{"formula": "surface reaction CH₃CH* → CH₃C* + H* on the Ni-terminated δ-Ni₂Si(100) surface (axes b < a < c)", "xc": "rev-vdW-DF2", "remark": "not checked against measurements", "reaction energy (each species adsorbed separately) [eV]": 0.23}
{"formula": "In₂O₃ in the amorphous state", "case": "reaction In-O + H2O → In-OH + H-O of one molecule with one In-O bond, at one 2.15 Å bond picked as typical, with the attacked In bonded to 5 O, and the leaving O to 4 In at angles of 96°, 102° and 110° to the bond, in the product", "xc": "r2SCAN+rVV10", "remark": "a learned potential made the glass; other bonds change too; the molecule falls apart with no barrier; the attacked bond doesn't fully break", "Bader charge of the attacked In [e]": 1.95, "Bader charge of the leaving O [e]": -1.29, "Bader charge of the molecule's O [e]": -1.30, "Bader charge of the transferred H [e]": 0.62}
{"formula": "nickel at the coincidence-lattice interface of copper (111) with the nitrogen-terminated (111) face of TiN", "case": "most stable site, one solute atom per 0.66 nm², matched at 4:3 surface cells, rotated by 30°, TiN strained by -2.4% and -2.4%", "xc": "r2SCAN", "remark": "an idealized interface, with no sites tried inside the TiN", "shortest Ni-N distance from the solute [Å]": 2.02, "shortest Ni-Cu distance from the solute [Å]": 2.51, "shortest Ni-Ti distance from the solute [Å]": 2.67, "Bader charge of the Ni solute [e]": 0.30, "Hirshfeld magnetic moment of the Ni solute [μB]": 0.23, "Voronoi volume of the Ni solute [Å³]": 10.6}
{"formula": "reaction Ir(MeCp)(cod)* → Ir(cyclo[C(CH2)CHCHCHCH])(cod)* + H* on Ir(111) precovered with 1.2 (MeCp) per nm²", "case": "1.61 nm² cell, cod: 1,5-cyclooctadiene", "xc": "r2SCAN+rVV10//rev-vdW-DF2", "remark": "the same calculation in rev-vdW-DF2 missed its lab check on clean surfaces' barriers", "activation barrier from the adsorbed reactant [eV]": 0.79}
{"formula": "SiH3(NMe2) adsorbed on bare wurtzite ZnO(10-10)", "case": "coverage 0.75 per nm², intact", "xc": "ωB97M-V//r2SCAN+rVV10", "remark": "not checked against measurements; at best metastable, as a reacted form is lower in r2SCAN+rVV10", "adsorption energy (negative if bound) [eV]": -1.53}
{"formula": "reaction CH₂=NH(g) → HCNH(g) + H(g)", "case": "parent molecule: methanimine", "xc": "B2GP-PLYP-D3(BJ)//ωB97X-D3(BJ)", "remark": "not checked against measurements", "bond dissociation energy at 0 K [eV]": 3.96}
{"formula": "IrAl", "sg": "Pm3̄m", "case": "Clᵢ diffusion", "xc": "r2SCAN+rVV10 + harmonic transition-state theory on rescaled r2SCAN geometries and vibrations", "remark": "not checked against measurements; the real crystal is probably full of vacancies, unlike this ideal one; the small cell strains the interstitial, raising its energy; the small cell strains the saddle, raising its energy; most of the impurity would be trapped at vacancies, so a measured diffusivity would be lower", "log10 of the diffusivity in m²/s (100 °C)": -15.4, "log10 of the diffusivity in m²/s (400 °C)": -11.6, "log10 of the diffusivity in m²/s (800 °C)": -9.8, "activation energy of diffusion (Arrhenius slope at 400 °C) [eV]": 0.64, "log10 of the diffusion prefactor D0 in m²/s (400 °C)": -6.8}
{"formula": "InGaZnO4", "sg": "P2/m", "case": "interstitial N, with its cations ordered, net spin 1 μB at charge +2 and 2 μB at charge +1, in a metastable form at charge +2", "xc": "HISS", "remark": "one charge is never the lowest (negative U); such values missed their lab check", "emission width at 0 K (electron capture at charge +2) [eV]": 0.38}
{"formula": "a-SiN:H with 20 at.% H (Si₄₄N₆₂H₂₆ model)", "case": "reaction Si-N + NH3 → Si-NH2 + H-N of one molecule with one Si-N bond, at one 1.71 Å bond picked as typical, with the attacked Si bonded to 4 N, and the leaving N to 3 Si at angles of 111° and 131° to the bond", "xc": "rev-vdW-DF2 on r2SCAN+rVV10 geometries", "remark": "the same calculation in r2SCAN+rVV10 missed its lab check on reaction energies; the glass is a bond-switching model; other bonds change too; the attacked bond doesn't fully break", "reaction energy (from the free gas and the empty glass, negative if favourable) [eV]": 2.26}
{"formula": "a rearranged form of amorphous Al2O3 with OH, after replacing 1.8 OH per nm² by F", "case": "1.11 nm² cell", "xc": "rev-vdW-DF2//r2SCAN+rVV10", "remark": "one patch of a glass that a learned potential made", "shift of the vacuum level from the unmodified surface (against the potential deep in the slab) [eV]": 0.50}
{"formula": "AlN", "sg": "P63mc", "case": "ordered alloy with S on 1 of 8 N sites, wurtzite structure, neutral Al8N7S cell of symmetry P3m1", "xc": "PBEsol", "mean lattice constant a (of the host's cell) [Å]": 3.192, "mean lattice constant c (of the host's cell) [Å]": 5.172}
{"formula": "gaseous Nb(OMe)2", "case": "name: dimethoxoniobium", "xc": "r2SCAN-D4//ωB97X-D3(BJ)", "remark": "not checked against measurements", "vertical ionization energy [eV]": 7.01, "adiabatic ionization energy [eV]": 6.97, "vertical electron affinity [eV]": 0.21, "adiabatic electron affinity [eV]": 0.25, "anion vertical detachment energy [eV]": 0.24}
{"formula": "Ni substituting for Ru at the Σ5 (310)[001] symmetric tilt grain boundary in CsCl-type RuAl", "case": "1.18 solute atoms per nm²", "xc": "PBEsol + Landauer transport", "remark": "the same calculation in r2SCAN missed its lab check on pure metals' clean boundaries; the solute hardly binds there; the solute's site lies off the boundary plane; may not be converged", "specific resistance added to the clean boundary's [fΩ m²]": 0.19, "specific resistance [fΩ m²]": 2.43, "mean electron reflection probability [%]": 76.1, "Landauer conductance per area [×10¹⁵ S/m²]": 0.3131}
{"formula": "ZrN", "sg": "Fm3̄m", "expt.": "a = 4.6 Å (fcc)", "xc": "PBEsol", "lattice constant a [Å]": 4.553}
{"formula": "reaction of [GeF₄(OH)(H₂O)]⁻ with HF in water to give [GeF₅(H₂O)]⁻ and H₂O", "xc": "ωB97M-V/SMD//B3LYP-D4 with 12 explicit outer waters plus a DLPNO-CCSD(T) correction found without them", "remark": "not checked against measurements, and ωB97M-V/SMD's mean absolute error on binding constants is 1.8 log units", "log10 of the equilibrium constant at 25 °C": 3.6}
{"formula": "the gas-phase reaction GeMe3(OtBu) → GeMe2(OtBu) + Me", "xc": "a collision-limit estimate on PBE0-D3(BJ)", "remark": "not checked against measurements", "log10 of an upper bound on the high-pressure rate constant in s⁻¹ (200 °C)": -16.7, "log10 of an upper bound on the high-pressure rate constant in s⁻¹ (300 °C)": -10.6, "log10 of an upper bound on the high-pressure rate constant in s⁻¹ (400 °C)": -6.3}
{"formula": "Ge(110) slab with H atoms on the remaining surface sites", "case": "band of the antisymmetric deformation of SiH3 bonded to Si (2 modes per cell) at the reacting site after the step Si2H6(g) → Si2H5* + H* (at two bonded surface atoms (bare Ge and bare Ge)), 1.4 nm² cell", "xc": "r2SCAN+rVV10", "remark": "the product may have lower forms", "harmonic wavenumber (intensity-weighted mean) [cm-1]": 938, "harmonic wavenumber with D in place of H [cm-1]": 673}
{"formula": "gas-phase abstraction Ru(PhEt)(chd) + CH3 → Ru(cyclo[C(CHCH3)CHCHCHCHCH])(chd) + CH4", "case": "PhEt: ethylbenzene, chd: 1,3-cyclohexadiene", "xc": "ωB97X-D3(BJ)", "activation entropy at 298 K and 1 bar (from separated reactants, doublet path) [J/(mol K)]": -140.6, "zero-point contribution to the activation enthalpy (from separated reactants, doublet path) [kJ/mol]": -3.3}
{"formula": "diamond (C)", "case": "vacancy–H defect pair (V_C–Hᵢ), charge -1, C3v symmetry", "xc": "r2SCAN", "bond length H-C (at the defect) [Å]": 1.073, "net spin moment [μB]": 2}
{"formula": "amorphous Si3N4 with 4.3 NH2 and 4.3 NH per nm²", "case": "band of the N-H stretch of NH bonded to two Si (2 modes per cell), 1.2 nm² cell", "xc": "PBEsol", "remark": "not checked against measurements; one small patch, and a learned potential made the glass", "infrared intensity (per cell, field normal to the surface) [km/mol]": 5.6}
{"formula": "adsorbate-free Mo(110)", "case": "S atom (bonded to 4 Mo of the surface) of reacted SOCl2 (split into S (on Mo), O (on Mo) and 2 × Cl (on Mo)), coverage 0.89 per nm²", "xc": "r2SCAN+rVV10", "remark": "other products may be lower", "shortest bond length S-Mo (to the surface) [Å]": 2.39, "longest bond length S-Mo (to the surface) [Å]": 2.76, "height above the adsorbate-free surface's top heavy atom [Å]": 1.7}
{"formula": "w-Zn₀.₆₇Mg₀.₃₃O with 4.17% S on the anion sublattice", "case": "stress-free, one quasi-random Zn32Mg16O46S2 cell", "xc": "HSE06", "remark": "the same calculation in r2SCAN+rVV10 missed its lab check", "optical permittivity perpendicular to c": 3.43, "optical permittivity along c": 3.50}
{"formula": "hydroxylated rutile SnO₂ (110) surface with terminal and bridging OH densities of 4.7 and 4.7 nm⁻² respectively", "case": "reaction O-H* + HfCl4 → O-HfCl3* + HCl (first ligand exchange), 1.29 nm² cell", "xc": "HSE06-D3(BJ)//r2SCAN+rVV10", "remark": "r2SCAN+rVV10 missed its lab check on barriers; a higher saddle may lie on the way; a more strongly bound state lies off this path; sensitive to the slab's thickness", "activation barrier (from the adsorbed state) [eV]": 0.70, "overall barrier (largest rise from any state to a later one, desorption included) [eV]": 0.96}
{"formula": "added molybdenum atom in borosilicate glass with B:Si = 4:15", "case": "charge +2, Fermi level at mid-gap, mean over cells' lowest sites", "xc": "r2SCAN", "remark": "not checked against measurements; the glass is a bond-switching model", "solution energy (against bulk Mo) [eV]": 5.57, "solution energy (against a free Mo atom) [eV]": -0.04}